indium gallium oxide (In$_2$Ga$_4$O$_9$) [P-3c1, #165] | HSE06 | min[E$_{CB2}$(k) − E$_{CB1}$(k)] for k near the CBM (HSE06, up to 5 eV): 1.43 eV
GaGeO$_3$ [R-3, #148] | HSE06 | min[E$_{CB2}$(k) − E$_{CB1}$(k)] for k near the CBM (HSE06, up to 5 eV): 2.48 eV
pyrochlore La$_2$Sn$_2$O$_7$ | HSE06 | min[E$_{CB2}$(k) − E$_{CB1}$(k)] for k near the CBM (HSE06, up to 5 eV): 1.78 eV
TlNdS2 [R-3m], carriers: electrons | HSE06 (remark: without spin-orbit coupling) | min[E$_{CB2}$(k) − E$_{CB1}$(k)] for k near the CBM (HSE06, up to 5 eV): 0.29 eV
MgSn2O5 [Cmcm] | HSE06 | min[E$_{CB2}$(k) − E$_{CB1}$(k)] for k near the CBM (HSE06, up to 5 eV): 2.06 eV
beta-InSe, carriers: electrons | HSE06 | min[E$_{CB2}$(k) − E$_{CB1}$(k)] for k near the CBM (HSE06, up to 5 eV): 1.08 eV
monticellite (CaMgSiO$_4$) | HSE06 | min[E$_{CB2}$(k) − E$_{CB1}$(k)] for k near the CBM (HSE06, up to 5 eV): 1.28 eV
strontium palladium antimonide (Sr$_3$PdSb$_2$) [Pnma, #62], carriers: electrons | HSE06 | min[E$_{CB2}$(k) − E$_{CB1}$(k)] for k near the CBM (HSE06, up to 5 eV): 0.00 eV